Calculated properties

Within DFT (r2SCAN), trigonal SrRhO6At(11-20) in P312 (5.4 Å slab) is found to have an EA of 4.49 eV.

Within PET-MAD-S 1.6 (machine-learned potential), monoclinic RbNaPb2SbAs in Cm is found to have an atomic volume of 34.2 A^3/atom.